When Ta4CdRh11 (Amm2) (close pair) is calculated with TM (remark: doubtful: it includes the strain energy of another functional's geometry), the interaction energy of the pair (negative for attraction) is -0.221 eV.

When In7SnAs5Sb (P1) (close pair) is calculated with SevenNet-0 (machine-learned potential), the interaction energy of the pair (negative for attraction) is -0.018 eV.

We ran GGA-PBEsol on Ga5SnP2As2Sb2 (Cm) (far pair) and found that its interaction energy of the pair (negative for attraction) is -0.104 eV.

When ZrRu17 (C2/m) (close pair) is calculated with GGA-PBEsol (remark: doubtful), the interaction energy of the pair (negative for attraction) is 0.195 eV.

We ran PET-MAD-S 1.6 (machine-learned potential) on SrMo8C9 (R3m) (far pair) (remark: doubtful: the cell, or its vacuum, may be too small for this result) and found that its interaction energy of the pair (negative for attraction) is 0.169 eV.

When Be25As2Te27 (Imm2) (middle pair) is calculated with OFR2 (remark: doubtful: it includes the strain energy of another functional's geometry), the interaction energy of the pair (negative for attraction) is -0.215 eV.

We ran HSE on Cu6As2PS7 (Pm) (far pair) (remark: doubtful: it includes the strain energy of another functional's geometry) and found that its interaction energy of the pair (negative for attraction) is -0.263 eV.

We ran PBEsol0 on Hg6Zn3TeS5Se3 (P1) (middle pair) (remark: doubtful: it includes the strain energy of another functional's geometry) and found that its interaction energy of the pair (negative for attraction) is -0.045 eV.

We ran PET-OMat-S (machine-learned potential) on Mg4Al7Ge (C2) (close pair) and found that its interaction energy of the pair (negative for attraction) is 0.008 eV.

When Ti2Fe2Co7Au (P1) (middle pair) is calculated with PET-OMat-S (machine-learned potential), the interaction energy of the pair (negative for attraction) is -0.320 eV.

We ran SevenNet-l3i5 (machine-learned potential) on In2Ga13Al9N15P9 (P31m) (far pair) (remark: doubtful: the cells may differ in a second way, such as a distortion that only some of them made, so their differences needn't come from the stated change) and found that its interaction energy of the pair (negative for attraction) is -0.152 eV.

When HfZr5Al6 (C2/m) (middle pair) is calculated with HISS (remark: doubtful: it includes the strain energy of another functional's geometry), the interaction energy of the pair (negative for attraction) is -0.004 eV.

When Sc3Ru3ZnGa8 (Pm-3m) (far pair) is calculated with r²SCAN (remark: doubtful: the cell, or its vacuum, may be too small for this result), the interaction energy of the pair (negative for attraction) is 0.261 eV.

We ran HSE on Y6Sc6ON11 (P1) (far pair) (remark: doubtful: it includes the strain energy of another functional's geometry) and found that its interaction energy of the pair (negative for attraction) is 0.102 eV.

We ran PET-OMat-S (machine-learned potential) on Ga12Al9Ge2P19 (P1) (middle pair) and found that its interaction energy of the pair (negative for attraction) is 0.463 eV.

When Si10C9Br (Cm) (close pair) is calculated with r²SCAN (remark: doubtful: the cells may differ in a second way, such as a distortion that only some of them made, so their differences needn't come from the stated change), the interaction energy of the pair (negative for attraction) is -1.919 eV.

When Na2ZrGe2SO6 (P1) (far pair) is calculated with r²SCAN (remark: doubtful: the reference from which the result counts may be unsound), the interaction energy of the pair (negative for attraction) is 0.558 eV.

When Ba7LaBi2Se4 (P1) (middle pair) is calculated with PET-OMAD-S (machine-learned potential), the interaction energy of the pair (negative for attraction) is -0.263 eV.

When Zr2Ta2Se7S (P-3m1) (middle pair) is calculated with PET-OMAD-S (machine-learned potential) (remark: doubtful: it includes the strain energy of another functional's geometry), the interaction energy of the pair (negative for attraction) is 0.016 eV.

When Pd11SiIn4 (Immm) (middle pair) is calculated with HSE12s (remark: doubtful: it includes the strain energy of another functional's geometry), the interaction energy of the pair (negative for attraction) is -0.539 eV.

We ran LDA on Ga12Al6O2N13As3 (P31m) (middle pair) (remark: doubtful: it includes the strain energy of another functional's geometry) and found that its interaction energy of the pair (negative for attraction) is -1.825 eV.

We ran SCAN+rVV10 on Mg4Sc4Sn4PN11 (P1) (close pair) (remark: doubtful: it includes the strain energy of another functional's geometry) and found that its interaction energy of the pair (negative for attraction) is 0.150 eV.

When HfSc8Ge3N3 (Cm) (middle pair) is calculated with PET-OMAD-S (machine-learned potential), the interaction energy of the pair (negative for attraction) is 0.086 eV.

When Y4Zn2Ge2AsN7 (Cm) (close pair) is calculated with PET-MAD-S 1.6+D3(BJ) (machine-learned potential), the interaction energy of the pair (negative for attraction) is 4.378 eV.

We ran HSE on Hf6Zn5CoN2 (R-3m) (far pair) (remark: doubtful: it includes the strain energy of another functional's geometry) and found that its interaction energy of the pair (negative for attraction) is -0.158 eV.

We ran HSE on Hf8Zr2C7N (Cc) (far pair) (remark: doubtful: it includes the strain energy of another functional's geometry) and found that its interaction energy of the pair (negative for attraction) is 0.011 eV.

We ran GGA-PBEsol on K8CaSe9 (Cm) (far pair) (remark: doubtful) and found that its interaction energy of the pair (negative for attraction) is 0.105 eV.

When Mg7CdRh4 (C2) (middle pair) is calculated with PET-OMAD-S (machine-learned potential), the interaction energy of the pair (negative for attraction) is 0.006 eV.

We ran HSE on Be6Nb8V (Pm) (far pair) (remark: doubtful: it includes the strain energy of another functional's geometry) and found that its interaction energy of the pair (negative for attraction) is 0.280 eV.

We ran r²SCAN+SOC on Y2Sc2CdIn11 (Cm) (far pair) (remark: doubtful: the reference from which the result counts may be unsound) and found that its interaction energy of the pair (negative for attraction) is -0.098 eV.

When Pt4In7Fe (Amm2) (middle pair) is calculated with HSE (remark: doubtful: it includes the strain energy of another functional's geometry), the interaction energy of the pair (negative for attraction) is -0.391 eV.

We ran PET-MAD-S 1.6 (machine-learned potential) on Nb5CuO6 (Cm) (close pair) and found that its interaction energy of the pair (negative for attraction) is 0.488 eV.